Computed values

2H delafossite copper gallium oxide / r2SCAN / Frohlich mass (hole): 5.2 m₀ / me* (Fröhlich model): 0.49 m₀